At the WC level, ruthenium(IV) sulfide (RuS<sub>2</sub>) in P4<sub>2</sub>/mnm (remark: without LO-TO splitting) shows a highest zone-center phonon of 489 cm⁻¹. According to MACE-MPA-0 (machine-learned potential), In<sub>4</sub>O<sub>8</sub>Sn in C2/m (under uniaxial strain of -0.8% in the [001] direction) has a volume of 15 Å³ per atom. At the r2SCAN level, CdF<sub>6</sub>He<sub>2</sub>Hf in Fm-3m shows a density of 4.557 g/cm³, a mean distance to the nearest neighbour of 2.220 Å, a lattice constant a of 8.443 Å and a mean distance from the Hf site to its 6 nearest neighbours of 2.001 Å. At the PET-OMat-S (machine-learned potential) level, dizirconium silicide (Zr<sub>2</sub>Si) in I4/mcm ((001) in-plane biaxial strain of +1.6%) shows an energy relative to the unstrained cell of 7.368 meV/atom and a mean in-plane stress, positive in tension of 3.930 GPa. At the HSE06 level, Ba<sub>3</sub>O<sub>4</sub>Pt in I4/mmm ((001) in-plane biaxial strain of -1%) shows a calculated smallest direct gap of 2.949 eV, an energy relative to the unstrained cell of 3.660 meV/atom and a mean in-plane stress, positive in tension of -3.302 GPa. According to HSE06, ordered Ga<sub>0.75</sub>Al<sub>0.25</sub>N in Pmm2 has a calculated band gap of 3.5 eV. Experimentally, Ga0.75Al0.25N (alloy, amorphous) has an optical gap of 4.1 eV (film, from transmission cutoff near 300 nm, UV-visible transmission). According to LDA, F<sub>4</sub>O<sub>2</sub>OsRb<sub>2</sub> in C2/m has a formation energy of -2.4 eV per atom. At the r2SCAN level, Br<sub>2</sub>Cl<sub>4</sub>GaGeRb in C2 shows a formation energy of -1.3 eV per atom. At the r²SCAN+D3(BJ)-ATM level, Ta2Nb2Mo3Pt in Pmmm shows a formation energy of -0.3 eV per atom. At the r2SCAN level, BiO<sub>6</sub>ScZn<sub>2</sub> in R3 (remark: without LO-TO splitting) shows a highest zone-center phonon of 642 cm⁻¹. According to PBEsol, ZrTaC in R3m has a bulk modulus of 184 GPa. At the HSE06 level, Ca<sub>3</sub>Zn in P-6m2 shows a calculated band gap of 0.0 eV. According to r2SCAN, Hf<sub>2</sub>S<sub>6</sub>Zr in Cm has a density of 5.189 g/cm³, a mean distance to the nearest neighbour of 2.526 Å, a lattice constant a of 18.75 Å, a lattice constant b of 3.691 Å, a lattice constant c of 5.926 Å and a β of the conventional cell of 90.48 °. According to PBEsol, LiSSeTl in Cc has an electron effective mass of 0.20 electron masses. According to r2SCAN, Cd<sub>2</sub>HgMgS<sub>4</sub> in I-42m has a volume of 25 Å³ per atom. At the MACE-MPA-0 (machine-learned potential) level, B<sub>2</sub>O<sub>6</sub>SrY in R-3 shows a shear modulus (Hill average) of 25.95 GPa, a Young's modulus (Hill average) of 69.91 GPa, an elastic constant C11 of 140.6 GPa, an elastic constant C12 of 66.61 GPa, an elastic constant C13 of 57.83 GPa and an elastic constant C33 of 77.96 GPa. At the WC level, F<sub>3</sub>SSe<sub>2</sub>Y<sub>3</sub> in R32 shows a volume of 17 Å³ per atom. According to HSE06, Cu<sub>3</sub>V in Fm-3m (remark: without LO-TO splitting) has a highest zone-center phonon of 264 cm⁻¹. According to LDA, AsCdGaS in R3m has a volume of 23 Å³ per atom. At the LDA level, CuRh<sub>3</sub> in I4/mmm (at the lattice parameters of IrRh<sub>3</sub>) shows a density of states within about 0.2 eV of the Fermi level of 1.211 states/eV per atom and a mean Fermi velocity of 3.072 10⁵ m/s. At the r2SCAN level, gamma-magnesium orthogermanate shows a calculated band gap of 4.0 eV. In experiments on Mg2GeO4 (spinel, Fd-3m), the optical gap is 5.1 eV (film, spectroscopic ellipsometry). According to HSE06, CsLuO2 in R-3m has a calculated smallest direct gap of 4.080 eV. At the r2SCAN level, LiNbO3-type ZnSnO3 in R3c shows a mean electronic relative permittivity of 4.324 and a long-wavelength refractive index (mean over directions) of 2.079. At the r2SCAN level, BaO<sub>3</sub>P in R3m shows a lowest optical phonon at the zone centre (negative if imaginary) of -30.80 cm⁻¹.